Calculated properties

Co-Be-Al compound Co$_5$Be$_4$Al [P4/mmm, no. 123]
functional: r²SCAN
calculated density: 6.49 g cm⁻³
decomposition energy (negative if stable): 19 meV atom⁻¹
atomization energy per atom: 4.47 eV atom⁻¹
density of states at the Fermi level: 0.46 per eV per atom

Nd2ReO5 [I4/m]
functional: r²SCAN
calculated density: 8.00 g cm⁻³
decomposition energy (negative if stable): -36 meV atom⁻¹

Mo$_2$Re$_3$O$_2$N$_8$H$_5$ [P3m1, no. 156]
functional: r2SCAN+rVV10
calculated density: 8.22 g cm⁻³
decomposition energy (negative if stable): 11 meV atom⁻¹
atomization energy per atom: 5.19 eV atom⁻¹
density of states at the Fermi level: 0.03 per eV per atom

Ca6Mg23 [Fm-3m]
functional: BEEF-vdW
calculated density: 1.70 g cm⁻³
decomposition energy (negative if stable): 9 meV atom⁻¹
density of states at the Fermi level: 0.61 per eV per atom

ScSbSe$_3$ [P2$_1$/c, no. 14]
functional: r2SCAN+rVV10
calculated density: 4.92 g cm⁻³
atomization energy per atom: 4.10 eV atom⁻¹

niobium sulfide (Nb$_2$S) [Fmm2, no. 42]
functional: r2SCAN+D4
calculated density: 7.24 g cm⁻³
decomposition energy (negative if stable): 8 meV atom⁻¹
density of states at the Fermi level: 0.32 per eV per atom

magnesium cadmium selenide (MgCd$_2$Se$_3$) [Cmc2$_1$, no. 36]
functional: r2SCAN+rVV10
calculated density: 4.88 g cm⁻³
decomposition energy (negative if stable): 6 meV atom⁻¹
atomization energy per atom: 3.06 eV atom⁻¹

MgZnBe3Se3S2 [Cmc21]
functional: r2SCAN+rVV10
calculated density: 3.74 g cm⁻³
decomposition energy (negative if stable): 71 meV atom⁻¹
atomization energy per atom: 4.01 eV atom⁻¹

LiAgSiTe$_3$ [Cc, no. 9]
functional: r2SCAN+rVV10
calculated density: 4.96 g cm⁻³
decomposition energy (negative if stable): 27 meV atom⁻¹
atomization energy per atom: 3.19 eV atom⁻¹

barium vanadium carbide (BaV$_4$C$_4$) [Cmcm, no. 63]
functional: r²SCAN
calculated density: 4.85 g cm⁻³
decomposition energy (negative if stable): 125 meV atom⁻¹
atomization energy per atom: 6.12 eV atom⁻¹
density of states at the Fermi level: 0.57 per eV per atom

MgNiIr$_5$CdB$_2$ [Cmmm, no. 65]
functional: HSE06
calculated density: 15.15 g cm⁻³
decomposition energy (negative if stable): 6 meV atom⁻¹

barium cadmium aluminum sulfide (BaCd$_4$Al$_{12}$S$_{21}$) [Fmm2, no. 42]
functional: r2SCAN+rVV10
calculated density: 3.09 g cm⁻³
decomposition energy (negative if stable): 25 meV atom⁻¹
atomization energy per atom: 4.30 eV atom⁻¹

BaSm2PdO5 [P4/mbm]
functional: r²SCAN
calculated density: 7.92 g cm⁻³
decomposition energy (negative if stable): -33 meV atom⁻¹

scandium molybdenum oxide (Sc$_2$Mo$_6$O$_{21}$) [R$\bar{3}$, no. 148]
functional: r²SCAN
calculated density: 3.55 g cm⁻³
decomposition energy (negative if stable): 60 meV atom⁻¹
atomization energy per atom: 5.86 eV atom⁻¹

gold aluminum fluoride (AuAl$_7$F$_{24}$) [I4/m, no. 87]
functional: r2SCAN0
calculated density: 3.70 g cm⁻³
decomposition energy (negative if stable): 89 meV atom⁻¹

scandium tin nitride (Sc$_{18}$Sn$_4$N$_{17}$) [P4/mmm, no. 123]
functional: r2SCAN+rVV10
calculated density: 4.94 g cm⁻³
decomposition energy (negative if stable): 58 meV atom⁻¹
atomization energy per atom: 6.34 eV atom⁻¹
density of states at the Fermi level: 0.13 per eV per atom